When the removal of NH₂ from gaseous SiF(NH₂)₂ to leave SiF(NH₂) is calculated with r2SCAN-D4//ωB97X-D3(BJ) (remark: not checked against measurements), the bond dissociation energy at 0 K is 2.62 eV.
When the removal of NH₂ from gaseous NbO(NH₂)₃ to leave NbO(NH₂)₂ is calculated with r2SCAN-D4//ωB97X-D3(BJ) (remark: not checked against measurements; a structure keeps a stray imaginary mode), the bond dissociation energy at 0 K is 3.89 eV.
When the removal of NC₄H₈ from gaseous SiH₃(NC₄H₈) to leave SiH₃ (ligand: pyrrolidino) is calculated with r2SCAN-D4//ωB97X-D3(BJ) (remark: not checked against measurements), the bond dissociation energy at 0 K is 3.39 eV.
We ran PBE0-D3(BJ)//ωB97X-D3(BJ) on the gas-phase dissociation IrCp(CO)2 → Ir(CO)2 + Cp (remark: not checked against measurements) and found that its bond dissociation energy at 0 K is 4.13 eV.
When bond scission in a free Re(NH₂) molecule yielding Re and NH₂ is calculated with ωB97M-V//ωB97X-D3(BJ) (remark: not checked against measurements), the bond dissociation energy at 0 K is 2.64 eV.
We ran r2SCAN-D4//ωB97X-D3(BJ) on the gas-phase dissociation Si(NMe2)3(OMe) → Si(NMe2)2(OMe) + NMe2 (remark: not checked against measurements) and found that its bond dissociation energy at 0 K is 3.88 eV.
When the gas-phase dissociation SbH2(NMe2) → SbH(NMe2) + H is calculated with ωB97M-V//ωB97X-D3(BJ) (remark: not checked against measurements), the bond dissociation energy at 0 K is 2.64 eV.
When the gas-phase dissociation GaMe(OH) → Ga(OH) + CH3 is calculated with CCSD(T)//ωB97X-D3(BJ) (remark: not checked against measurements), the bond dissociation energy at 0 K is 0.86 eV.
When the removal of NH₂ from gaseous GeH₂(NH₂) to leave GeH₂ is calculated with ωB97M-V//ωB97X-D3(BJ) (remark: not checked against measurements), the bond dissociation energy at 0 K is 2.48 eV.
When the removal of AsH₃ from gaseous BH₂(AsH₃) to leave BH₂ is calculated with ωB97M-V//ωB97X-D3(BJ) (remark: not checked against measurements; the neutral has a lower form), the bond dissociation energy at 0 K is 1.03 eV.
When the gas-phase dissociation CrO2HEt → CrO2Et + H is calculated with r2SCAN-D4//ωB97X-D3(BJ) (remark: not checked against measurements; the double hybrid and the other functionals disagree), the bond dissociation energy at 0 K is 2.33 eV.
We ran r2SCAN-D4//ωB97X-D3(BJ) on the gas-phase bond fission of WH₂F₄ yielding WHF₄ + H (remark: not checked against measurements) and found that its bond dissociation energy at 0 K is 2.26 eV.
We ran ωB97M-V//ωB97X-D3(BJ) on the gas-phase dissociation InH(NEtMe) → In(NEtMe) + H (remark: not checked against measurements) and found that its bond dissociation energy at 0 K is 1.10 eV.
We ran ωB97M-V//ωB97X-D3(BJ) on the gas-phase dissociation Ta(allyl)Cl4 → TaCl4 + allyl (remark: not checked against measurements) and found that its bond dissociation energy at 0 K is 1.85 eV.
When the removal of OH from gaseous VO(OH)₃ to leave VO(OH)₂ is calculated with B2GP-PLYP-D3(BJ)//ωB97X-D3(BJ) (remark: not checked against measurements), the bond dissociation energy at 0 K is 4.37 eV.
When the removal of NH₂ from gaseous GaCl(NH₂)₂ to leave GaCl(NH₂) is calculated with B2GP-PLYP-D3(BJ)//ωB97X-D3(BJ) (remark: not checked against measurements), the bond dissociation energy at 0 K is 3.76 eV.
When the gas-phase dissociation Ga(vinyl) → Ga + C2H3 is calculated with B2GP-PLYP-D3(BJ)//ωB97X-D3(BJ) (remark: not checked against measurements), the bond dissociation energy at 0 K is 3.08 eV.
We ran B2GP-PLYP-D3(BJ)//ωB97X-D3(BJ) on the gas-phase dissociation Ru(C2Me2)(CO)4 → Ru(C2Me2)(CO)3 + CO (C2Me2: 2-butyne) (remark: not checked against measurements) and found that its bond dissociation energy at 0 K is 0.92 eV.
When the gas-phase dissociation CH2SiMe3 → CH3Si(CH2)CH3 + CH3 (parent molecule: trimethylsilylmethyl radical) is calculated with ωB97M-V//ωB97X-D3(BJ) (remark: not checked against measurements), the bond dissociation energy at 0 K is 2.31 eV.
We ran B2GP-PLYP-D3(BJ)//ωB97X-D3(BJ) on the gas-phase bond fission of SiBr₃ yielding SiBr₂ + Br (remark: not checked against measurements) and found that its bond dissociation energy at 0 K is 2.21 eV.
We ran B2GP-PLYP-D3(BJ)//ωB97X-D3(BJ) on the gas-phase bond fission of CHF₂I yielding CHFI + F (remark: not checked against measurements) and found that its bond dissociation energy at 0 K is 4.87 eV.
We ran ωB97M-V//ωB97X-D3(BJ) on the gas-phase dissociation ReO3Me → ReO2Me + O (remark: not checked against measurements) and found that its bond dissociation energy at 0 K is 6.35 eV.
When the gas-phase dissociation IrCp(C2H4) → IrCp + C2H4 is calculated with r2SCAN-D4//ωB97X-D3(BJ) (remark: not checked against measurements), the bond dissociation energy at 0 K is 2.99 eV.
When the gas-phase bond fission of VF₅ yielding VF₄ + F is calculated with r2SCAN-D4//ωB97X-D3(BJ) (remark: not checked against measurements; a structure keeps a stray imaginary mode), the bond dissociation energy at 0 K is 3.38 eV.
When the gas-phase dissociation SiHFClBr → SiHClBr + F is calculated with B2GP-PLYP-D3(BJ)//ωB97X-D3(BJ) (remark: not checked against measurements), the bond dissociation energy at 0 K is 6.51 eV.
When the gas-phase dissociation TiH2Cl → TiH2 + Cl is calculated with r2SCAN-D4//ωB97X-D3(BJ) (remark: not checked against measurements), the bond dissociation energy at 0 K is 4.80 eV.
When the gas-phase dissociation ZnH(vinyl) → Zn(vinyl) + H is calculated with B2GP-PLYP-D3(BJ)//ωB97X-D3(BJ) (remark: not checked against measurements), the bond dissociation energy at 0 K is 3.32 eV.
When the gas-phase bond fission of ReO₂Cl yielding ReO₂ + Cl is calculated with ωB97M-V//ωB97X-D3(BJ) (remark: not checked against measurements), the bond dissociation energy at 0 K is 4.78 eV.
We ran ωB97M-V//ωB97X-D3(BJ) on the gas-phase dissociation HiPr-amd → (CH3)2CHNHC(CH3)NC(CH3)2 + H (parent molecule: N,N'-diisopropylacetamidine) (remark: not checked against measurements) and found that its bond dissociation energy at 0 K is 3.71 eV.
We ran CCSD(T)//ωB97X-D3(BJ) on the gas-phase dissociation HCOOMe → O2CH + CH3 (parent molecule: methyl formate) (remark: not checked against measurements) and found that its bond dissociation energy at 0 K is 3.89 eV.
We ran ωB97M-V//ωB97X-D3(BJ) on the removal of PF₃ from gaseous Ru(CO)₄(PF₃) to leave Ru(CO)₄ (remark: not checked against measurements) and found that its bond dissociation energy at 0 K is 1.47 eV.
When the gas-phase dissociation C2H5I → C2H5 + I (parent molecule: iodoethane) is calculated with r2SCAN-D4//ωB97X-D3(BJ) (remark: not checked against measurements), the bond dissociation energy at 0 K is 2.18 eV.